First-principles data

Q: What does SevenNet-0 (machine-learned potential) give for Cd3F2Br3Cl (Fmm2) (remark: doubtful: the cell and its end members may not have kept one structure)?
A: The energy of mixing from Cd3F2Br4 and Cd3F2Cl4 in the I4/mmm structure is 0.089 meV/atom.

Task: estimate the PBEsol+D3(BJ) result for Cd₃F₂BrCl₃ (Fmm2, #42) (remark: doubtful: the cell and its end members may not have kept one structure).
Answer: energy of mixing from Cd3F2Br4 and Cd3F2Cl4 in the I4/mmm structure -2.496 meV/atom